First-principles data

At the GGA-PBEsol level, the band of the Si-H stretch of SiH bonded to three Si (one mode per cell) at the reacting site after the step Si-H* + SiMe3Cl → Si-SiMe3* + HCl on Si(100)-(2×1), with one H on each dimer atom (1.2 nm² cell) (remark: the product may have lower forms) shows a harmonic wavenumber of 2101 cm-1.
At the rev-vdW-DF2 level, the band of the antisymmetric C-H stretch of CH3 bonded to N (mixed with the symmetric C-H stretch of CH3 bonded to C; 7 modes per cell) at the reacting site after the step O-H* + Hf(NEtMe)4 → O-Hf(NEtMe)3* + HNEtMe on a-SiO2 (4.1 OH/nm²) (1.5 nm² cell) (remark: such values missed their lab check in r2SCAN+rVV10; one small patch, and a learned potential made the glass; the product may have lower forms) shows a harmonic wavenumber (intensity-weighted mean) of 2929 cm-1.
At the PBEsol at r2SCAN's lattice level, a N–N defect pair (N_O–N_O) in InGaZnO4 in P2/m (Ga and Zn ordered in rows, charge +3, C1 symmetry, local vibrational mode: the only one found about its light atoms, mainly a stretch of N-N) (remark: its lab check passed, but had no case like this; further local modes may be missing) shows a harmonic wavenumber of 1839 cm-1.
At the rev-vdW-DF2 level, the band of the antisymmetric C-H stretch of CH3 bonded to Si (6 modes per cell) at the reacting site after the step O-H* + SiMe3(NMe2) → O-SiMe3* + HNMe2 on hydroxylated m-HfO2(001) with 7.6 bridging OH/nm² (1.1 nm² cell) (remark: such values missed their lab check in r2SCAN+rVV10; the product may have lower forms) shows a harmonic wavenumber (intensity-weighted mean) of 3008 cm-1.
At the rev-vdW-DF2 level, the band of the antisymmetric C-H stretch of CH3 bonded to C (4 modes per cell) at the reacting site after the step O-H* + Hf(MeCp)2Me(OMe) → O-Hf(MeCp)2(OMe)* + CH4 on hydroxylated α-Al2O3(0001) (15.3 bridging OH/nm²) (1.4 nm² cell) (remark: such values missed their lab check in r2SCAN+rVV10; the product may have lower forms) shows a harmonic wavenumber (intensity-weighted mean) of 2976 cm-1.
According to HSE06 at r2SCAN's lattice, a C–W defect pair (C_O–W_In) in c-In2O3 (charge +3, C1 symmetry, local vibrational mode: the highest of 2 found about its light atoms, mainly a stretch of W-C) (remark: its lab check passed, but had no case like this) has a harmonic wavenumber of 940 cm-1.
According to r²SCAN, a H–H defect pair (H_i–H_i) in 2H-WSe2 in P63/mmc (2H polytype, at the measured lattice, charge 0, Ci but nearly C2h symmetry, local vibrational mode: the 3rd highest of 5, mainly a rattling of the whole H2 molecule) has a harmonic wavenumber of 635 cm-1 and a harmonic wavenumber (D in place of H at both of the defect's H) of 456 cm-1.
According to GGA-PBEsol, the band of the bend of SiH bonded to three C (8 modes per cell) at the reacting site after the step Si-H* + HfCl4 → Si-HfCl3* + HCl on 4H-SiC(0001), with one H on each top Si atom (1.0 nm² cell) (remark: the product may have lower forms; less sure, as it couples to atoms that were held) has a harmonic wavenumber (intensity-weighted mean) of 743 cm-1.
At the GGA-PBEsol level, an O–W defect pair (O_S–W_Mo) in 2H-MoS2 (2H polytype, at the measured lattice, charge 0, Cs symmetry, local vibrational mode: the 3rd highest of 3) (remark: may lie within the host's longitudinal optical band) shows a harmonic wavenumber of 476 cm-1.
At the PBEsol at r2SCAN's lattice level, a N–vacancy defect pair (N_O–V_O) in sinoite (Si2N2O) (charge -1, Cs symmetry, local vibrational mode: the 2nd highest of 2, in a phonon gap) (remark: its lab check passed, but had no case like this; the structure may be metastable in r2SCAN; may lie within the host's longitudinal optical band) shows a harmonic wavenumber of 783 cm-1.
According to r²SCAN, C on O's site next to interstitial H in HfZrO4 in Pc (polar orthorhombic phase, Hf and Zr in alternate (001) planes, charge -1, at a 4-fold site of O, C1 symmetry, local vibrational mode: the highest of 3, mainly a stretch of C-H) has a harmonic wavenumber of 2971 cm-1, a harmonic wavenumber (D in place of the defect's H) of 2184 cm-1 and a harmonic wavenumber (¹³C in place of ¹²C at the defect's C) of 2962 cm-1.
At the rev-vdW-DF2 level, the band of the antisymmetric Si-N stretch of NH bonded to two Si (one mode per cell) at the reacting site after the step N-H* + SiMe3Cl → N-SiMe2Cl* + CH4 on β-Si3N4(0001) surface terminated with 6.0 NH2 and 6.0 NH per nm² (1.5 nm² cell) (remark: such values missed their lab check in r2SCAN+rVV10; the product may have lower forms) shows a harmonic wavenumber of 983 cm-1.